Task: estimate the DFT-r2SCAN result for a Ga atom (bonded to 4 O; 3.96 Å from the defect) at an O vacancy (charge +2; the missing O was bonded to 3 Ga; nearest metals Ga at 2.1 Å, Ga at 2.3 Å, Ga at 2.7 Å, Ga at 2.7 Å and Ga at 3.8 Å) in indium gallium oxide (amorphous, 1 In per 5 Ga) (remark: such values missed their lab check; a learned potential made the glass).
Answer: C_Q(⁷¹Ga) 31.8 MHz and quadrupolar asymmetry 0.10

Q: What does rev-vdW-DF2//r2SCAN+rVV10 give for the reaction Zr* + 4 F* + 2 CH3CN(g) → Zr vacancy + ZrF4(CH3CN)2(g) at a top Zr atom (originally bonded to 6 F; already out on the surface, 6.4 Å from its lattice site) on fluorinated monoclinic ZrO2(-111), with 18.0 F per nm² (in a rebuilt form of the surface, 1.33 nm² cell) (remark: not checked against measurements; the surface has many rebuilt forms, and lower ones may exist; the surface is metastable, as it has a lower form)?
A: The net reaction energy per atom removed is 0.89 eV.

Task: estimate the binary-encounter-Bethe (BEB) theory on G0W0 levels//ωB97X-D3(BJ) result for gaseous InMe(NEtMe) (name: (ethylmethylamido)(methyl)indium) (remark: not checked against measurements).
Answer: total electron-impact ionization cross section at 8 eV 0.163 Å², total electron-impact ionization cross section at 10 eV 0.938 Å², total electron-impact ionization cross section at 12 eV 1.84 Å², total electron-impact ionization cross section at 15 eV 3.94 Å², total electron-impact ionization cross section at 20 eV 8.27 Å² and total electron-impact ionization cross section at 30 eV 14.3 Å²

Q: What does PBEsol on r2SCAN geometries give for yttrium at the silicon position (YSi) in ruthenium monosilicide (Pm-3m) (chemical-potential range limited by precipitation of the pure elements or by vacancies forming spontaneously, without other compounds as competing phases) (remark: not checked against measurements)?
A: The solution energy of Y under Ru-rich conditions, relative to bulk Y is 0.18 eV and the solution energy of Y under Si-rich conditions, relative to bulk Y is 1.10 eV.